[r²SCAN] barium aluminum niobate [Fm-3m], +3% strain along [111], no Poisson relaxation (remark: without LO-TO splitting): highest optical phonon frequency at Γ = 730 cm^-1
[PBEsol] Ta2HfSiC4 [P3m1]: volume = 13.4 A^3/atom